{"compound": "substrate-free Hf0.5Zr0.5O2 film 6 cation layers thick, cut parallel to the (111) plane of the monoclinic P21/c crystal", "system": "Hf and Zr in alternate planes, bare, doped with 1 Ti for Hf per 49 Å² cell, dopants in the second cation layer", "method": "r2SCAN+rVV10", "remark": "not checked against measurements", "mean change on doping in the bond vectors of cation layer 1 (counted from the face near the dopants) [Å]": 0.06, "mean change on doping in the bond vectors of cation layer 2 (counted from the face near the dopants) [Å]": 0.09, "mean change on doping in the bond vectors of cation layer 3 (counted from the face near the dopants) [Å]": 0.04, "mean change on doping in the bond vectors of cation layer 4 (counted from the face near the dopants) [Å]": 0.01, "mean change on doping in the bond vectors of cation layer 5 (counted from the face near the dopants) [Å]": 0.00, "mean change on doping in the bond vectors of cation layer 6 (counted from the face near the dopants) [Å]": 0.00}
{"compound": "a free-standing (0001) film of 7 cation layers cut from α (corundum, R-3c) Al2O3", "system": "indexed on a 4.8 × 4.8 × 13.0 Å cell, 2×2 cell, bare, doped with 1 Sc for Al per 78 Å² cell, dopants in the middle layers", "method": "r2SCAN+rVV10", "remark": "not checked against measurements", "mean change on doping in the bond vectors of cation layer 1 (counted from the surface, mean of both faces) [Å]": 0.01, "mean change on doping in the bond vectors of cation layer 2 (counted from the surface, mean of both faces) [Å]": 0.01, "mean change on doping in the bond vectors of cation layer 3 (counted from the surface, mean of both faces) [Å]": 0.03, "mean change on doping in the bond vectors of cation layer 4 (counted from the surface, mean of both faces) [Å]": 0.05}
{"compound": "substrate-free HfO2 film 6 cation layers thick, cut parallel to the (001) plane of the monoclinic P21/c crystal", "system": "Ca-doped on Hf sites in a 2×1 cell, 1 Ca and 1 O vacancy per 53 Å² cell, bare, dopants in the middle layers", "method": "r2SCAN+rVV10", "remark": "not checked against measurements", "mean change on doping in the bond vectors of cation layer 1 (counted from the surface, mean of both faces) [Å]": 0.04, "mean change on doping in the bond vectors of cation layer 2 (counted from the surface, mean of both faces) [Å]": 0.08, "mean change on doping in the bond vectors of cation layer 3 (counted from the surface, mean of both faces) [Å]": 0.28}
{"compound": "unsupported (010) nanosheet comprising 6 cationic layers of orthorhombic Pca21-Hf0.5Zr0.5O2", "system": "polar axis c, Hf and Zr in alternate planes, 2×1 cell, bare, doped with 1 Si for Hf per 53 Å² cell, dopants in the second cation layer", "method": "r2SCAN+rVV10", "remark": "not checked against measurements", "mean change on doping in the bond vectors of cation layer 1 (counted from the face near the dopants) [Å]": 0.23, "mean change on doping in the bond vectors of cation layer 2 (counted from the face near the dopants) [Å]": 0.37, "mean change on doping in the bond vectors of cation layer 3 (counted from the face near the dopants) [Å]": 0.17, "mean change on doping in the bond vectors of cation layer 4 (counted from the face near the dopants) [Å]": 0.07, "mean change on doping in the bond vectors of cation layer 5 (counted from the face near the dopants) [Å]": 0.03, "mean change on doping in the bond vectors of cation layer 6 (counted from the face near the dopants) [Å]": 0.01}
{"compound": "vacuum-separated ZrO2 (001) slab containing 6 cation planes and constructed from the antipolar orthorhombic structure (space group Pbca)", "system": "indexing cell: 10.1 × 5.3 × 5.1 Å, surfaces: bare, defects per 53 Å² cell: 2 Y_Zr and 1 V_O, dopant position: second cation layer", "method": "r2SCAN+rVV10", "remark": "not checked against measurements", "mean change on doping in the bond vectors of cation layer 1 (counted from the face near the dopants) [Å]": 0.95, "mean change on doping in the bond vectors of cation layer 2 (counted from the face near the dopants) [Å]": 0.89, "mean change on doping in the bond vectors of cation layer 3 (counted from the face near the dopants) [Å]": 0.37, "mean change on doping in the bond vectors of cation layer 4 (counted from the face near the dopants) [Å]": 0.06, "mean change on doping in the bond vectors of cation layer 5 (counted from the face near the dopants) [Å]": 0.03, "mean change on doping in the bond vectors of cation layer 6 (counted from the face near the dopants) [Å]": 0.02}
{"compound": "unsupported 6-cation-layer HfO2 (101) slab cleaved from the tetragonal P42/nmc phase", "system": "indexed on a 3.6 × 3.6 × 5.2 Å cell, clean, co-doped with 1 Nb for Hf and 1 N for O per 45 Å² cell in the outermost cation layer", "method": "r2SCAN+rVV10", "remark": "not checked against measurements; the doped film is only metastable", "mean change on doping in the bond vectors of cation layer 1 (counted from the face near the dopants) [Å]": 0.22, "mean change on doping in the bond vectors of cation layer 2 (counted from the face near the dopants) [Å]": 0.14, "mean change on doping in the bond vectors of cation layer 3 (counted from the face near the dopants) [Å]": 0.03, "mean change on doping in the bond vectors of cation layer 4 (counted from the face near the dopants) [Å]": 0.01, "mean change on doping in the bond vectors of cation layer 5 (counted from the face near the dopants) [Å]": 0.01, "mean change on doping in the bond vectors of cation layer 6 (counted from the face near the dopants) [Å]": 0.00}
{"compound": "unsupported (001) nanosheet comprising 6 cationic layers of orthorhombic Pca21-Hf0.5Zr0.5O2", "system": "polar axis c, Hf and Zr in alternate planes, 1×2 cell, with 2 × (OH⁻ added on the positive face and H⁺ added on the negative face), doped with 1 Ta for Hf and 1 N for O per 53 Å² cell, dopants in the outermost cation layer at the polarization's negative face", "method": "r2SCAN+rVV10", "remark": "not checked against measurements", "mean change on doping in the bond vectors of cation layer 1 (counted from the polarization's positive face) [Å]": 0.00, "mean change on doping in the bond vectors of cation layer 2 (counted from the polarization's positive face) [Å]": 0.00, "mean change on doping in the bond vectors of cation layer 3 (counted from the polarization's positive face) [Å]": 0.01, "mean change on doping in the bond vectors of cation layer 4 (counted from the polarization's positive face) [Å]": 0.02, "mean change on doping in the bond vectors of cation layer 5 (counted from the polarization's positive face) [Å]": 0.10, "mean change on doping in the bond vectors of cation layer 6 (counted from the polarization's positive face) [Å]": 0.15}
{"compound": "a free-standing (111) film of 6 cation layers cut from polar orthorhombic (Pca21) ZrO2", "system": "polar axis c, with 1 × (OH⁻ added on the positive face and H⁺ added on the negative face), doped with 1 Ge for Zr per 46 Å² cell, dopants in the middle layers", "method": "r2SCAN+rVV10", "remark": "not checked against measurements", "mean change on doping in the bond vectors of cation layer 1 (counted from the polarization's positive face) [Å]": 0.01, "mean change on doping in the bond vectors of cation layer 2 (counted from the polarization's positive face) [Å]": 0.03, "mean change on doping in the bond vectors of cation layer 3 (counted from the polarization's positive face) [Å]": 0.09, "mean change on doping in the bond vectors of cation layer 4 (counted from the polarization's positive face) [Å]": 0.23, "mean change on doping in the bond vectors of cation layer 5 (counted from the polarization's positive face) [Å]": 0.09, "mean change on doping in the bond vectors of cation layer 6 (counted from the polarization's positive face) [Å]": 0.02}